DFT results

With rev-vdW-DF2, we obtain for adsorbed CH3CCH on Si-terminated tetragonal MoSi2(112) a ΔZPE_ads of 0.09 eV, a sum of net atomic Bader charges over the adsorbate of -1.53 e, a ΔΦ upon adsorption (1 adsorbate per 1.24 nm²) of -0.31 eV and an upper end of the adsorbate's harmonic vibrational spectrum of 2981 cm^-1.
With rev-vdW-DF2, we obtain for MeCpH adsorbed on Ru(0001) (MeCpH: 1-methylcyclopentadiene) a ΔZPE_ads of -0.02 eV, a sum of net atomic Bader charges over the adsorbate of -0.32 e, a ΔΦ upon adsorption (1 adsorbate per 1.02 nm²) of -1.05 eV and an upper end of the adsorbate's harmonic vibrational spectrum of 3077 cm^-1.
With rev-vdW-DF2, we obtain for Al/Ir-terminated IrAl(110) with adsorbed AlF2I (remark: a pose with a barely broken bond is lower; some starts fell apart, so it may be short-lived) a ΔZPE_ads of 0.02 eV, a sum of net atomic Bader charges over the adsorbate of 0.06 e, a ΔΦ upon adsorption (1 adsorbate per 1.02 nm²) of 0.41 eV and an upper end of the adsorbate's harmonic vibrational spectrum of 817 cm^-1.
With rev-vdW-DF2, we obtain for adsorbed SiClF3 on Si-terminated tetragonal WSi2(112) a ΔZPE_ads of 0.02 eV, a sum of net atomic Bader charges over the adsorbate of -0.05 e, a ΔΦ upon adsorption (1 adsorbate per 1.24 nm²) of 0.04 eV and an upper end of the adsorbate's harmonic vibrational spectrum of 960 cm^-1.
With rev-vdW-DF2, we obtain for CH3 on Mo(321) a ΔZPE_ads of 0.1 eV, a sum of net atomic Bader charges over the adsorbate of -0.46 e, a ΔΦ upon adsorption (1 adsorbate per 1.11 nm²) of -0.16 eV and an upper end of the adsorbate's harmonic vibrational spectrum of 2970 cm^-1.
Calculations on adsorbed H2O on Al-terminated Al3Ti(110) with rev-vdW-DF2 yield a ΔZPE_ads of 0.07 eV, a sum of net atomic Bader charges over the adsorbate of -0.11 e, a ΔΦ upon adsorption (1 adsorbate per 1.4 nm²) of -0.38 eV and an upper end of the adsorbate's harmonic vibrational spectrum of 3574 cm^-1.
Calculations on H2O adsorbed on Ru/Si-terminated CsCl-type RuSi(110) with rev-vdW-DF2 yield a ΔZPE_ads of 0.07 eV, a sum of net atomic Bader charges over the adsorbate of 0.03 e, a ΔΦ upon adsorption (1 adsorbate per 0.97 nm²) of -0.57 eV and an upper end of the adsorbate's harmonic vibrational spectrum of 3661 cm^-1.
Calculations on SiHF3 adsorbed on Si/Ti-terminated C54-TiSi2(131) (axes a < b < c) with rev-vdW-DF2 (remark: some starts fell apart, so it may be short-lived) yield a ΔZPE_ads of -0.02 eV, a sum of net atomic Bader charges over the adsorbate of -0.86 e, a ΔΦ upon adsorption (1 adsorbate per 1.11 nm²) of 0.59 eV and an upper end of the adsorbate's harmonic vibrational spectrum of 2211 cm^-1.
With rev-vdW-DF2, we obtain for Mo((CH3)3CN)2(N(CH3)2)2 adsorbed on Si-terminated Mo3Si(110) a ΔZPE_ads of 0.12 eV, a sum of net atomic Bader charges over the adsorbate of -1.29 e, a ΔΦ upon adsorption (1 adsorbate per 2.03 nm²) of -0.79 eV and an upper end of the adsorbate's harmonic vibrational spectrum of 3108 cm^-1.
Calculations on AlH(CH3)I on Al-terminated θ-CuAl2(001) with rev-vdW-DF2 yield a ΔZPE_ads of 0.04 eV, a ΔΦ upon adsorption (1 adsorbate per 1.46 nm²) of 0.07 eV and an upper end of the adsorbate's harmonic vibrational spectrum of 3018 cm^-1.
Calculations on Co/Si-terminated CoSi2(110) with adsorbed Si2Cl6 with rev-vdW-DF2 yield a ΔZPE_ads of 0.01 eV, a sum of net atomic Bader charges over the adsorbate of -0.07 e, a ΔΦ upon adsorption (1 adsorbate per 1.21 nm²) of -0.45 eV and an upper end of the adsorbate's harmonic vibrational spectrum of 583 cm^-1.
Calculations on cyclo[C(CH2CH3)(SiCl3)CHCHCHCH] on Ni-terminated δ-Ni2Si(100) (axes b < a < c) with rev-vdW-DF2 yield a ΔZPE_ads of 0 eV, a sum of net atomic Bader charges over the adsorbate of -0.24 e, a ΔΦ upon adsorption (1 adsorbate per 1.57 nm²) of -0.07 eV and an upper end of the adsorbate's harmonic vibrational spectrum of 3085 cm^-1.
With rev-vdW-DF2, we obtain for cyclic CH2CH2CH2CH2CH2CH2 adsorbed on the Rh(111) surface a ΔZPE_ads of -0.09 eV, a sum of net atomic Bader charges over the adsorbate of 0.07 e, a ΔΦ upon adsorption (1 adsorbate per 1.01 nm²) of -0.82 eV and an upper end of the adsorbate's harmonic vibrational spectrum of 2970 cm^-1.
With rev-vdW-DF2, we obtain for ZnCl2 on Ni(111) (remark: some starts fell apart, so it may be short-lived) a ΔZPE_ads of 0.01 eV, a sum of net atomic Bader charges over the adsorbate of -0.34 e, a ΔΦ upon adsorption (1 adsorbate per 0.85 nm²) of 0.01 eV and an upper end of the adsorbate's harmonic vibrational spectrum of 247 cm^-1.
Calculations on Ni/Si-terminated NiSi(111) with adsorbed SiCl3CH3 with rev-vdW-DF2 yield a ΔZPE_ads of 0.01 eV, a sum of net atomic Bader charges over the adsorbate of -0.04 e, a ΔΦ upon adsorption (1 adsorbate per 1.16 nm²) of -0.13 eV and an upper end of the adsorbate's harmonic vibrational spectrum of 3036 cm^-1.
With rev-vdW-DF2, we obtain for Al(CH3CH(CH2)CH3)2(EtCp) adsorbed on Al/Co-terminated CoAl(110) (remark: the program warned about an electronic state) a ΔZPE_ads of -0.11 eV, a sum of net atomic Bader charges over the adsorbate of -0.83 e, a ΔΦ upon adsorption (1 adsorbate per 1.6 nm²) of -0.71 eV and an upper end of the adsorbate's harmonic vibrational spectrum of 3054 cm^-1.
Calculations on CH3NCCH2 adsorbed on Al/Sc-terminated Al3Sc(111) with rev-vdW-DF2 yield a ΔZPE_ads of 0.07 eV, a sum of net atomic Bader charges over the adsorbate of -1.58 e, a ΔΦ upon adsorption (1 adsorbate per 1.16 nm²) of -0.41 eV and an upper end of the adsorbate's harmonic vibrational spectrum of 3084 cm^-1.
Calculations on IrF6 adsorbed on Ir(111) with rev-vdW-DF2 yield a ΔZPE_ads of -0.02 eV, a sum of net atomic Bader charges over the adsorbate of -1.07 e, a ΔΦ upon adsorption (1 adsorbate per 1.03 nm²) of 1.56 eV and an upper end of the adsorbate's harmonic vibrational spectrum of 646 cm^-1.
With rev-vdW-DF2, we obtain for Al/Rh-terminated RhAl(110) with adsorbed CH3C(CH2)CH3 a ΔZPE_ads of 0.03 eV, a sum of net atomic Bader charges over the adsorbate of -0.16 e, a ΔΦ upon adsorption (1 adsorbate per 1.01 nm²) of -0.75 eV and an upper end of the adsorbate's harmonic vibrational spectrum of 3041 cm^-1.
Calculations on AlH(CH3)2* on γ-TiAl(110) with Al termination with rev-vdW-DF2 yield a ΔZPE_ads of 0.02 eV, a sum of net atomic Bader charges over the adsorbate of -1.14 e, a ΔΦ upon adsorption (1 adsorbate per 1.37 nm²) of -0.16 eV and an upper end of the adsorbate's harmonic vibrational spectrum of 3000 cm^-1.
Calculations on SiH2Br2 on W(110) with rev-vdW-DF2 (remark: some starts fell apart, so it may be short-lived) yield a ΔZPE_ads of -0.04 eV, a sum of net atomic Bader charges over the adsorbate of -0.77 e, a ΔΦ upon adsorption (1 adsorbate per 1.14 nm²) of -0.12 eV and an upper end of the adsorbate's harmonic vibrational spectrum of 1547 cm^-1.
With rev-vdW-DF2, we obtain for NbF4 adsorbed on Si-terminated NbSi2(10-12) (remark: some starts fell apart, so it may be short-lived) a ΔZPE_ads of 0.03 eV, a sum of net atomic Bader charges over the adsorbate of -0.65 e, a ΔΦ upon adsorption (1 adsorbate per 1.53 nm²) of 0.24 eV and an upper end of the adsorbate's harmonic vibrational spectrum of 664 cm^-1.
With rev-vdW-DF2, we obtain for C2H2 adsorbed on the Si-terminated TiSi(210) surface (b < c < a) a ΔZPE_ads of 0.09 eV, a sum of net atomic Bader charges over the adsorbate of -1.82 e, a ΔΦ upon adsorption (1 adsorbate per 0.97 nm²) of -0.34 eV and an upper end of the adsorbate's harmonic vibrational spectrum of 3013 cm^-1.
Calculations on HBr adsorbed on Si-terminated ZrSi2(021) (axes c < a < b) with rev-vdW-DF2 (remark: some starts fell apart, so it may be short-lived) yield a ΔZPE_ads of 0.03 eV, a sum of net atomic Bader charges over the adsorbate of -0.08 e, a ΔΦ upon adsorption (1 adsorbate per 0.92 nm²) of -0.40 eV and an upper end of the adsorbate's harmonic vibrational spectrum of 2142 cm^-1.